Crystal; Case; Theory; Remark; Quadrupole coupling C_Q of ⁶⁷Zn [MHz]
amorphous In-Ga-Zn oxide (In:Ga:Zn = 1:3:2); Zn atom (bonded to 4 O at 1.94 to 2.11 Å), defect-free, quenched sample 2; HSE06 on r2SCAN geometries; "such values missed their lab check; a learned potential made the glass"; 21.9